Calculated properties

At the LDA level, La$_2$MnFeO$_6$ (space group R$\bar{3}$) (uniaxial [0001] strain of +2%) (remark: not the ground state) shows a density of states within about 0.2 eV of the Fermi energy of 0.281 states/eV per atom, a spin polarisation near the Fermi level of -100 % and a highest spin moment of any atom of 3.784 Bohr magnetons.
At the PBEsol level, Mn3Fe4Co (space group C2/m) shows a density of states within about 0.2 eV of the Fermi energy of 0.978 states/eV per atom, a spin polarisation near the Fermi level of 46.45 % and a highest spin moment of any atom of 2.377 Bohr magnetons.
According to SCAN, sudburyite (palladium antimonide) has a density of states within about 0.2 eV of the Fermi energy of 0.432 states/eV per atom and a ⟨v$_F$⟩ of 8.023 10⁵ m/s.
At the PBE level, Zr$_2$Ga$_3$Al$_3$ (space group P$\bar{4}$m2) shows a density of states within about 0.2 eV of the Fermi energy of 0.467 states/eV per atom.
At the PBE+SOC level, Mo$_2$W$_3$ (space group C2/m) (with the lattice vectors of Nb$_2$W$_3$) shows a density of states within about 0.2 eV of the Fermi energy of 0.512 states/eV per atom.
According to SCAN, HfMoSi2 (space group Pmm2) has a density of states within about 0.2 eV of the Fermi energy of 0.414 states/eV per atom and a ⟨v$_F$⟩ of 5.959 10⁵ m/s.
According to optB88-vdW, WIrO$_4$ (space group Cmmm) (-2.4% strain along [010], no Poisson relaxation) has a density of states within about 0.2 eV of the Fermi energy of 0.290 states/eV per atom, an energy difference ΔE with respect to the unstrained lattice of 11.36 meV atom⁻¹ and a uniaxial tensile stress (negative in compression) of -13.30 GPa.
At the AM05 level, a 2D sheet of Mo$_2$GeO$_2$ shows a density of states within about 0.2 eV of the Fermi energy of 1.026 states/eV per atom.
At the PBEsol level, LiAg$_5$Ge$_2$ (space group Pm) shows a density of states within about 0.2 eV of the Fermi energy of 0.269 states/eV per atom.
At the PBEsol level, TaNbVN$_3$ (space group P$\bar{6}$) (biaxial ε$_∥$ = -4.5%, (0001) plane) (remark: doubtful: the k-mesh, or the interpolation on it, may be too coarse) shows a density of states within about 0.2 eV of the Fermi energy of 0.198 states/eV per atom.
According to PBEsol, AgNiCu2 (space group R-3m) has a density of states within about 0.2 eV of the Fermi energy of 0.541 states/eV per atom, a ⟨v$_F$⟩ of 5.397 10⁵ m/s, a polarization-averaged intraband plasma energy of 6.118 eV, an unscreened plasma energy in the basal plane of 6.268 eV, a free-carrier plasma energy in the c direction of 5.806 eV and a bulk resistivity × MFP, directional mean of 8.179 10⁻¹⁶ Ω m².
According to LDA, CuZnF$_4$ (space group Cmmm) has a density of states within about 0.2 eV of the Fermi energy of 0.434 states/eV per atom, a spin polarisation near the Fermi level of -99.91 % and a highest spin moment of any atom of 0.718 Bohr magnetons.
At the PBE level, LaTiAl$_2$O$_6$ (space group R32) (7.5 GPa) shows a density of states within about 0.2 eV of the Fermi energy of 0.259 states/eV per atom, a spin polarisation near the Fermi level of 100 % and a highest spin moment of any atom of 1.091 Bohr magnetons.
According to LDA, W$_5$Ni (space group Cmmm) (7.5 GPa) has a density of states within about 0.2 eV of the Fermi energy of 0.796 states/eV per atom.
At the PBE level, NbCo$_2$Ti (space group P4/mmm) shows a density of states within about 0.2 eV of the Fermi energy of 0.732 states/eV per atom and a ⟨v$_F$⟩ of 3.125 10⁵ m/s.
According to WC, L12 AgAu$_3$ (remark: doubtful) has a density of states within about 0.2 eV of the Fermi energy of 0.259 states/eV per atom.